Computed values

We ran LDA on antiperovskite Ba3SnO [Pm-3m] (uniaxial [001] strain of +3%) and found that its lowest optical phonon at the zone centre (negative if imaginary) is 34.05 cm⁻¹.